Computed values

Crystal, Space group, Case, Method, Remark, Result
gaseous RuO2Br2, -, name: dibromodioxoruthenium, binary-encounter-Bethe (BEB) theory on Hartree-Fock orbitals with an ωB97M-V threshold, not checked against measurements; its ionization threshold is unsure; Hartree-Fock's electronic state may differ from DFT's, total electron impact ionisation cross-section at 100 eV 13.1 Å²; total electron impact ionisation cross-section at 200 eV 10.6 Å²; total electron impact ionisation cross-section at 500 eV 6.38 Å²; total electron impact ionisation cross-section at 1000 eV 3.91 Å²
non-crystalline SiO2 with 4.1 surface OH groups per square nanometer, -, "(2,4-dimethylpentadienyl)(ethylcyclopentadienyl)ruthenium adsorbed on a full inhibitor layer of acetic acid (bound by AcOH + OH* → C2H3O2* + H2O; 3.4 per nm²), less one molecule per cell,, 1.45 nm² surface unit cell", rev-vdW-DF2//r2SCAN+rVV10, not checked against measurements; one patch of a glass that a learned potential made; the slab has a lower form, E_ads of the molecule (negative = bound) -0.71 eV
nitrided SiO2 on (110) silicon, -, "Si atom (bonded to 1 O at 1.62 Å, 1 N at 1.75 Å and 2 Si at 2.30 to 2.38 Å; 1.8 Å from the defect's centre; 0.8 Å into the Si from the interface) at an N dangling bond (backed by two Si) (charge 0; spin moment 1 μB; 0.2 Å into the Si from the interface) in a stack", r2SCAN ΔSCF on HSE06 geometries, atoms' shifts narrowly missed their lab check; one small model of the interface; the mean of any spin-split line; the defect has rebonded away from its first site; the frozen core made Si's shifts 12% too large in test molecules, ΔE_B(Si 2p) referenced to the mean E_B inside the Si without the defect 1.35 eV
La-doped zinc-blende GaN (25% of cations replaced), -, "zero stress, one Ga36La12N48 special quasirandom structure (SQS)", HSE06 on r2SCAN+rVV10 geometries, this method missed its lab check, calculated electronic band gap (counting any defect levels) 2.27 eV
diamond cubic silicon, -, "Au–O complex (Au_Si–O_i), charge +1, Cs symmetry, atom: the defect's O, with 2 Si as neighbours", r2SCAN, -, Si-O-Si angle 159 deg
reduced-density amorphous InGaZnO4 (ρ = 5.24 g cm⁻³), -, "O atom (bonded to 2 In and 2 Zn; 3.37 Å from the defect) at an O vacancy holding two H (charge +2; as one H on metal and a hydroxyl; the missing O was bonded to 1 In, 1 Ga and 1 Zn; nearest metals Ga at 1.6 Å, Zn at 2.0 Å, Zn at 3.0 Å, In at 3.0 Å and In at 3.6 Å)", LAK on r2SCAN geometries, such values missed their lab check; a learned potential made the glass, ¹⁷O quadrupole coupling constant (C_Q) -2.82 MHz
molybdenum in place of an zirconium atom in amorphous ZrB2, -, "mean across local environments, one per site", r2SCAN, not checked against measurements; a learned potential made the glass, E_sub (vs. bulk Mo and bulk Zr) 1.21 eV
Cu on Nb's site in amorphous NbN, -, mean over sites, r2SCAN, not checked against measurements; a learned potential made the glass; some hops end in hardly any well; only 2 sites gave a value; sites were chosen for an easy hop of the host's atom, vacancy-mediated migration barrier into an adjacent Nb vacancy 0.17 eV
initially unpassivated aluminum (110) surface with sulfur adsorbed to an areal density of 6.7 atoms/nm², -, "reaction S(g) → S(surface), surface unit cell of 0.90 nm²", RPBE//r2SCAN+rVV10, "r2SCAN+rVV10 missed its lab check; a rebuilt layer, which a real surface needn't reach", "coverage-averaged reaction energy, 0 → this coverage -4.57 eV"
a vacancy of Se beside a vacancy of Se in the same plane in free-standing monolayer InSe, -, -, HSE06, -, q at E_F = E_VBM + E_g/2 0.00 e; highest stable charge state 2 e; lowest stable charge state -1 e
reaction Ir(EtCp)(cod)* → Ir(EtCp)* + cod* on Ir(111) precovered with 5.0 O per nm², -, "1.61 nm² cell, cod: 1,5-cyclooctadiene", optB88-vdW//rev-vdW-DF2, "the same calculation in rev-vdW-DF2 missed its lab check on clean surfaces' barriers; the barrier may be too high, as the path starts above the reactants' lowest state; any barrier to entering the layer is left out; DFT didn't follow the whole path", transition-state energy relative to the gas-phase reactant 0.06 eV
"antipolar ZrO2 (orthorhombic, Pbca, No. 61) with cation-site occupancies of 3.12% Ga and 3.12% Sc and a compensating O-site vacancy fraction of 1.56%", -, "zero stress, one Zr30GaScO63 special quasirandom structure (SQS)", r2SCAN, not checked against measurements, smallest pseudocubic lattice constant 5.042 Å; median of the three pseudocubic lattice parameters 5.099 Å; largest pseudocubic lattice parameter 5.255 Å
Te_Se defect in a free-standing GaSe monolayer, -, -, HSE06, not checked against measurements, E_form of the neutral defect relative to elemental solid Te and solid Se 0.58 eV
Cl substituting for Ti at the coincidence interface of C54 TiSi2(001) with bcc Ta(110), -, "one solute atom per 1.18 nm², matched at 6:15 surface cells, rotated by 10.7°, Ta strained by 1.6% and 0.2%, with a the shortest axis and c the longest", RPBE, "the same calculation in r2SCAN missed its lab check; an idealized interface, with no sites tried inside the Ta; the conductor would break within itself first", "effect of solute on work of separation, per solute atom, Rice-Wang (positive = cohesion-enhancing, negative = embrittling), TiSi2-side fracture surface carrying the solute -2.60 eV"
aqueous half-reaction [MoCl3(OH)(H2O)2] + e⁻ ⇌ [MoCl3(OH)(H2O)2]⁻, -, -, r2SCAN-D4/SMD//B3LYP-D4 with 12 explicit outer waters, the method's mean absolute error on like measurements is 0.30 V, standard reduction potential E° versus the standard hydrogen electrode -0.02 V
gaseous CoBr, -, name: cobalt monobromide, ωB97X-D3(BJ), -, Co Hirshfeld charge 0.29 e; Br Hirshfeld charge -0.29 e; Hirshfeld spin population on the Co atom 1.95; Hirshfeld spin population on the Br atom 0.05
gaseous SiMe(NH2), -, name: amido(methyl)silicon, binary-encounter-Bethe (BEB) theory on Hartree-Fock orbitals with an ωB97M-V threshold, not checked against measurements, peak electron-impact total ionization cross section (TICS) 9.17 Å²; incident electron energy at maximum ionization cross section 66 eV
"cyclo[C(CH2CH3)(SiCl2)CHCHCHCH](ads) → cyclo[C(CH2CH3)(SiCl)CHCHCHCH](ads) + Cl(ads) on the Ni-terminated (100) surface of δ-Ni2Si, indexed with b < a < c", -, -, harmonic transition-state theory on rev-vdW-DF2, this method missed its lab check on barriers, "lg(k_fwd/s⁻¹) at 200 °C 9.8; lg(k_fwd/s⁻¹) at 300 °C 10.3; lg(k_fwd/s⁻¹) at 400 °C 10.7; log10 k_b (s⁻¹ per site, unit coverages) at 300 °C 9.8"
oxygen vacancy in amorphous indium–gallium–zinc oxide (In:Ga:Zn atomic ratio 1:3:6), -, "sample #7, 154 atoms", HISS + transition-state theory with r2SCAN prefactors, a learned potential made the glass; not checked against measurements, "lg(D / cm² s⁻¹) at 100 °C, Fermi level at E_C, with trapping at charge 0 -43.0; lg(D / cm² s⁻¹) at 200 °C, Fermi level at E_C, with trapping at charge 0 -34.2; lg(D / cm² s⁻¹) at 300 °C, Fermi level at E_C, with trapping at charge 0 -28.5; lg(D / cm² s⁻¹) at 400 °C, Fermi level at E_C, with trapping at charge 0 -24.5"
Ge-doped antipolar orthorhombic Pbca Hf0.5Zr0.5O2 with 6.25% of the cation sites occupied by Ge, -, "epitaxially strained to the (001) plane of the polar phase at +1% biaxial strain, in its own lowest-energy orientation, single Hf15Zr15Ge2O64 SQS", r2SCAN+rVV10, not checked against measurements, smallest pseudocubic lattice constant 4.950 Å; median of the three pseudocubic lattice parameters 5.068 Å; largest pseudocubic lattice parameter 5.330 Å
a (001) superlattice of perovskite SrTiO3 and CaHfO3, -, "1 and 1 cation planes in turn, stress-free, space group Pc, pseudocubic axes a ≤ b", PBEsol on r2SCAN+rVV10 geometries, not checked against measurements, site-averaged aa component of the Sr Born effective charge tensor 2.51 e; site-averaged b-axis Born effective charge of strontium 2.51 e; average Born effective charge of Sr along the c axis 2.50 e; site-averaged aa component of the Ca Born effective charge tensor 2.50 e; site-averaged b-axis Born effective charge of calcium 2.50 e; average Born effective charge of Ca along the c axis 2.47 e
Cu, Fm-3m, "Ru-N pair (Ru on Cu's site and interstitial N), 108-site supercell", r2SCAN, "not checked against measurements; only an order of magnitude, with no vibrational entropy", log10 of the equilibrium association constant K = [XY]/([X][Y]) in dilute solution at 100 °C (pair and free-solute concentrations per host atom) 9.1; log10 of the equilibrium association constant K = [XY]/([X][Y]) in dilute solution at 400 °C (pair and free-solute concentrations per host atom) 5.4
B20 cobalt monosilicide, -, Co-site Ti, PBEsol, not checked against measurements, "ΔE^f (hydrostatic, ΔV/V_0 = -1.5%) 215 meV; ΔE^f (hydrostatic, ΔV/V_0 = +1.5%) -209 meV; formation energy relative to the unstrained crystal at -2% biaxial strain in the (001) plane 356 meV; formation energy relative to the unstrained crystal at +2% biaxial strain in the (001) plane -328 meV; formation energy relative to the unstrained crystal at -1% strain under [100] uniaxial stress 63 meV; formation energy relative to the unstrained crystal at +1% strain under [100] uniaxial stress -60 meV"
a free-standing (100) film of 4 cation layers cut from θ (C2/m) Al2O3, -, "indexed on a 11.8 × 2.9 × 5.6 Å cell, bare", r2SCAN+rVV10, not checked against measurements, average metal–oxygen bond distance for surface O bonded to 3 cations 1.87 Å; average Bader charge on surface O atoms bonded to 3 cations -1.66 e